Computed values

formula	symmetry	case	method	remark	result
cubic Si	Fd-3m, No. 227	Re_Si at the 90° Shockley partial, Burgers vector 1/6⟨112⟩, line along ⟨110⟩, glide plane (111), core structure: glide set, with the single-period reconstruction, one defect per 15.4 Å of line	r2SCAN meta-GGA	not checked against measurements	core-site defect level (0/-1) above bulk E_v 0.35 eV; (0/-1) transition level above the bulk valence band maximum for the defect in bulk material 0.21 eV
GaAs	F-43m	Mn on Ga's site at the As core of the perfect 60° dislocation, Burgers vector 1/2⟨110⟩, line along ⟨110⟩, glide plane (111), core structure: glide set, with a 5/7 ring and a single period, one defect per 16.0 Å of line	r2SCAN meta-GGA	not checked against measurements; includes the potential of a charged line, which depends on the cell	core-site defect level (0/-1) above bulk E_v 0.32 eV
cubic InP	F-43m, No. 216	P vacancy at the In core of the Lomer dislocation, Burgers vector 1/2⟨110⟩, line along ⟨110⟩, glide plane (001), core structure: 5/7 ring, one defect per 16.7 Å of line	r2SCAN meta-GGA	not checked against measurements; the crystal between the cell's cores is strongly sheared	(+1/-1) transition level above the bulk valence band maximum for the defect in bulk material 0.76 eV
cubic GaP	F-43m, No. 216	Zn_i at the P-terminated core of the Lomer dislocation, Burgers vector 1/2⟨110⟩, line along ⟨110⟩, glide plane (001), core structure: 5/7 ring, one defect per 15.4 Å of line	r2SCAN meta-GGA	not checked against measurements; the crystal between the cell's cores is strongly sheared	core-site defect level (0/-2) above bulk E_v 0.87 eV; (+2/0) transition level above the bulk valence band maximum for the defect in bulk material 0.95 eV
GaSb	F-43m	interstitial H at the Sb core of the 90° Shockley partial, Burgers vector 1/6⟨112⟩, line along ⟨110⟩, glide plane (111), core structure: glide set, with the double-period reconstruction, one defect per 17.3 Å of line	HSE06 on r2SCAN geometries	not checked against measurements; includes the potential of a charged line, which depends on the cell; an electronic state is unsure	core-site defect level (-1/-3) above bulk E_v 0.50 eV
ZnSe	F-43m	Cu on Zn's site at the Se core of the 30° Shockley partial, Burgers vector 1/6⟨112⟩, line along ⟨110⟩, glide plane (111), lowest core structure found, one defect per 16.0 Å of line	r2SCAN meta-GGA	not checked against measurements	(0/-1) transition level above the bulk valence band maximum for the defect in bulk material 0.48 eV
cubic AlSb	F-43m, No. 216	Si substituting for Sb at the Al core of a 30° Shockley partial, Burgers vector 1/6⟨112⟩, line along ⟨110⟩, glide plane (111), core structure: glide set, with its core atoms paired along the line, one defect per 17.5 Å of line	HSE06 on r2SCAN geometries	not checked against measurements; includes the potential of a charged line, which depends on the cell	core-site defect level (+1/-1) above bulk E_v 0.58 eV
cubic SiC	F-43m, No. 216	undissociated screw dislocation with interstitial F at its core,, Burgers vector 1/2⟨110⟩, line along ⟨110⟩, core structure: glide set, reconstructed with a double period, one defect per 12.3 Å of line	r2SCAN meta-GGA	not checked against measurements	(+1/-1) transition level above the bulk valence band maximum for the defect in bulk material 0.71 eV